monoclinic ZrO2 (P21/c), Cu on Zr's site, charge +1, spin 1, about C1 symmetry, nucleus: Zr with 7 O at 2.07 to 2.19 Å, 4.46 Å from the atom with the most spin by DD-PBE0 on HSE06 geometries (remark: hardly checked against measurements for such a metal; a lower, rearranged state exists; the isotropic part lacks core polarization) -> ⁹¹Zr anisotropic hyperfine coupling constant b (A∥ = a + 2b) -0.23 MHz
hafnium zirconium oxide (HfZrO₄) (No. 7), Ge_Hf defect, polar orthorhombic phase, Hf and Zr in alternate (001) planes, charge +1, spin 1/2, about C1 symmetry, nucleus: Zr with 7 O at 2.01 to 2.39 Å, 2.39 Å from the atom with the most spin by DD-PBE0 on HSE06 geometries (remark: the isotropic part lacks core polarization) -> ⁹¹Zr anisotropic hyperfine coupling constant b (A∥ = a + 2b) -0.45 MHz